Simulation summary

## HfZr2S3Se3 (space group R3)
rev-vdW-DF2 results
calculated lowest direct bandgap: 1.250 eV

## Fe3ZnCd2 (space group P4/mmm)
r2SCAN+SOC results
calculated energy band gap: 0.00 eV

## Pd2Ni13 (space group P-1)
r2SCAN results
D(E) averaged from about 0.4 eV below to about 0.4 eV above E_F: 1.179 states/eV per atom
spin polarization near E_F: -76.43 %
maximum site-projected spin moment: 0.840 Bohr magnetons

## C8H18N2O4 (space group C2/m), pressure: 1 GPa
optB86b-vdW results
remark: doubtful
CBM effective mass: 2.15 m₀

## RbTlLi2Cd2Te4 (space group C222)
MACE-MPA-0 (machine-learned potential) results
average volume per atom: 33.4 A^3/atom

## NiAgCuAl (space group Pmmm)
HSE12s results
calculated energy band gap: 0.00 eV

## La6GePb2 (space group Amm2)
PBEsol results
D(E) averaged from about 0.2 eV below to about 0.2 eV above E_F: 0.922 states/eV per atom

## C34H26 (space group P-1), pressure: 1.5 GPa
r2SCAN+D3(BJ) results
remark: without LO-TO splitting
ω_max(Γ): 3222 cm^-1

## Pt2Ni3B2 (space group C2/m), pressure: 1.5 GPa
r2SCAN results
longest Pt bond length in the first coordination shell: 2.217 Å
ΔV/V: -0.592 %

## ordered Mg0.8Zn0.2Te (space group R-3m)
r2SCAN results
formation enthalpy: -0.82 eV/atom

## In3Ga3P5As (space group P3m1), +1% uniaxial strain along [1-100]
PET-MAD-S 1.6 (machine-learned potential) results
strain energy: 0.742 meV atom⁻¹
uniaxial normal stress (compression negative): 1.000 GPa

## TaPCl (space group Cm), -2% biaxial strain in the (001) plane
r2SCAN+D3(BJ) results
longest Ta bond length in the first coordination shell: 2.633 Å
ε_zz (z normal to the (001) plane): 2.581 %

## C7H13Cl2N (space group P2_12_12_1), pressure: 0.5 GPa
HSE06+D3(BJ) results
remark: doubtful: the cell isn't fully relaxed
lowest Γ-point phonon frequency excluding acoustic modes (imaginary reported as negative): 31.94 cm^-1

## HgIn4As4Te (space group R3m)
LDA results
remark: doubtful: it includes the strain energy of another functional's geometry
formation enthalpy: -0.19 eV/atom

## Cd3SnZnTe5 (space group R3m)
PBEsol results
calculated energy band gap: 0.00 eV

## Ba3Lu2O6 (space group I4/mmm)
PBEsol results
median ħω of optical transitions: 7.890 eV